Computed values

crystal	symmetry	method	energy of formation [eV/atom]	measured
Mn4KAs3	#123	r2SCAN+rVV10	-0.30	-
Ti2ZnBaN4	#129	r²SCAN	-1.26	-
IrWO6	R-3	r2SCAN+U	-1.40	-
NiMg3Sb	#55	r2SCAN+rVV10	-0.27	-
ScNiAg3Bi3	Pmm2	r2SCAN+rVV10	-0.23	-
MoCuO3	#15	r²SCAN	-1.59	-
P2O5	C2/c	r²SCAN	-2.08	P4O10 (phase not stated): formation enthalpy = -2984 kJ/mol (298 K, relative to white P)
NbAlO4	#60	r²SCAN	-3.07	-
IrCu2O4	#10	r2SCAN+rVV10	-0.83	-
ZnCu2FeSr4Ge4	#156	r²SCAN	-0.45	-
PtTi3P2	#26	r2SCAN+rVV10	-1.15	-
AgMn2	#139	r²SCAN	-0.03	-
CaAl2F8	C2/m	r²SCAN	-3.94	-
GeTaO4	#63	r²SCAN	-2.43	-
Sc2B	#63	r²SCAN	-0.33	-
MnFe2TcO6	R3	r2SCAN+U	-1.79	-
ScLaSr3N4	#14	r²SCAN	-1.04	-
LaSbTe3	#62	r2SCAN+rVV10	-0.95	-
Ti2O3	#71	HSE	-3.09	Ti2O3 (R-3c): formation enthalpy = -367 kcal/mol (298 K)
Cu5Ca2N3	#11	r²SCAN	-0.33	-
AlBO3	#12	r²SCAN	-2.82	-
CuTi4N3	P63/mmc	r²SCAN	-1.47	-
Ir2Si3	#14	r²SCAN	-0.51	-
Pt3C	Pnma	r²SCAN	0.33	-